ordered Mg$_{0.5}$Hg$_{0.5}$S (space group P4/mmm), (110) slab, 8.1 Å film / GGA-PBEsol (remark: doubtful) / DOS near E$_F$ (about ±0.2 eV): 0.122 states/eV per atom